At the rev-vdW-DF2 on r2SCAN+rVV10 geometries level, a single NO molecule on freestanding single-layer 1H-MoS$_2$ with a V_MoS6 vacancy complex (one Mo and all six neighbouring S removed) (remark: r2SCAN+rVV10 missed its lab check on the few such cases measured; the empty opening is metastable; one such state, which may not be the lowest) shows an energy of the dissociatively chemisorbed state relative to the isolated molecule and sheet of -8.12 eV.